With r²SCAN, we obtain for In7GeIrO8 (F-43m) a field gradient Vzz (Ge) of 0.00 ×10²¹ V/m² and a field gradient Vzz (Ir) of 0.00 ×10²¹ V/m².
With r²SCAN, we obtain for FrBePO4 (Pnma) a field gradient Vzz (Fr) of 11.8 ×10²¹ V/m², a field gradient's asymmetry (Fr) of 0.04, a field gradient Vzz (Be) of -0.10 ×10²¹ V/m², a field gradient's asymmetry (Be) of 0.39, a quadrupole coupling size (Be) of 0.128 MHz and a highest NQR line (Be) of 0.066 MHz.